1. (01$\bar{1}$)-oriented Ag$_{20}$Ge$_{10}$OS$_{20}$ surface (P$\bar{1}$): r²SCAN (remark: may be polar) surface energy γ 0.49 J/m2